DFT results

DFT (r2SCAN) gives HfIrCo4 [F-43m] a maximum site-projected spin moment of 1.849 μ_B.

DFT-PBEsol predicts that YIn2S3 [P-3m1] has a lowest zone-center optical phonon frequency (negative if imaginary) of 20.58 cm-1.

DFT-PBEsol predicts that YAlCO [P63mc] has a ΔEf of -1.7 eV per atom.

DFT (r2SCAN) predicts that Ti3MoCuNi [I4/mmm] (-1% biaxial strain in the (110) plane) has an a-axis lattice constant of 4.432 Å, a lattice parameter c of 17.55 Å, a density of 6.972 g cm⁻³, an average distance from each atom to its closest neighbor of 2.627 Å, a shortest bond length from Cu to its first coordination sphere of 2.624 Å and a maximum distance from Cu to its first-shell neighbors of 3.169 Å.